First-principles data

compound	space group	case	functional	remark	surface energy [J/m²]
ZrSiS	P4/nmm, No. 129	(100) surface plane, 8.8 Å slab	DFT-LDA	doubtful: it includes the strain energy of another functional's geometry	2.0
Si2CGe	R3m, No. 160	(11-20) surface plane, 5.1 Å slab	GGA-PBE	-	0.6
ScP	P63/mmc	(11-20) surface, 9.2 Å film	r²SCAN	doubtful: it includes the strain energy of another functional's geometry	1.6
Mn	Fm-3m	(111) surface, 6.1 Å film	GGA-PBEsol	doubtful: it includes the strain energy of another functional's geometry	3.1
β-WP2	-	(010) surface plane, 16.7 Å slab	r²SCAN	-	1.5
fluorite-type CoSi2	-	(111) surface plane, 9.3 Å slab	GGA-PBE	-	1.5
Sr3As4	Fdd2	(010) surface, 8.9 Å film	GGA-PBEsol	-	0.6
In4S5Se	C2	(100) surface, 19.5 Å film	GGA-PBE	-	0.3
tungsten vanadium oxide WVO4	Cmmm, No. 65	(100) surface plane, 13.3 Å slab	RPBE	doubtful: it includes the strain energy of another functional's geometry	0.7
Zr4CN3	C2/m, No. 12	(010) surface plane, 4.9 Å slab	r²SCAN	doubtful: it includes the strain energy of another functional's geometry	3.1
B1 ZrN	-	(001) surface plane, 9.2 Å slab	GGA-PBE	-	1.4
Cu5Zn2	R-3m	(11-20) surface, 6.6 Å film	r²SCAN	doubtful: it includes the strain energy of another functional's geometry	1.6
barium cadmium antimonide BaCd2Sb2	P-3m1, No. 164	(10-11) surface plane, 3.7 Å slab	GGA-PBEsol	-	0.4
ThNiIn intermetallic	P-62m, No. 189	(10-10) surface plane, 18.8 Å slab	GGA-PBEsol	-	1.6
TiNbInC	P-6m2	(11-20) surface, 6.3 Å film	GGA-PBEsol	doubtful: it includes the strain energy of another functional's geometry	2.4
IrPtAl3 intermetallic	P3m1, No. 156	(11-20) surface plane, 4.2 Å slab	GGA-PBE	-	1.6